Compound; Symmetry; Method; Result
N1 O1 Zr3; R-3; r2SCAN; "average Bader volume of Zr 16.6 Å^3; average Bader volume of O 10.7 Å^3; average Bader volume of N 11.8 Å^3"
Pd3 Sn1 Ti1; Cmcm; r2SCAN; "average Bader volume of Ti 10.1 Å^3; average Bader volume of Pd 17.8 Å^3; average Bader volume of Sn 16.7 Å^3"